{"compound": "polar orthorhombic (Pca21) Hf0.5Zr0.5O2 with Fe on 12.5% of the cation sites and compensating vacancies on 3.12% of the O sites", "system": "stress-free, one quasi-random Hf14Zr14Fe4O62 cell, uniform polarization reversal with oxygen crossing the cation planes, through Pbcm", "method": "r2SCAN+rVV10", "remark": "this method missed its lab check; includes an atom's hop to another site; an electronic state is unsure; real films switch at far lower fields", "intrinsic coercive field from the path's steepest slope (forward) [MV/cm]": 14.9, "intrinsic coercive field from the path's steepest slope (backward) [MV/cm]": 12.6}